A surface Hf atom (bonded to 3 O and 4 F, and to O of the adsorbate; 2.2 Å below the adsorbate-free surface's top heavy atom) beside intact adsorbed RuO4 on fluorinated (-111) face of monoclinic-phase HfO2 carrying 18.3 fluorine atoms per square nanometer (at a coverage of 0.76/nm²) was studied in r²SCAN on r²SCAN+rVV10 geometries (remark: the surface is metastable, as it has a lower form; a bond of the surface opens), where its Bader charge of Hf (ground state) equals 2.73 e and its Bader charge of Hf (with the core hole, counting its charge) equals 2.91 e.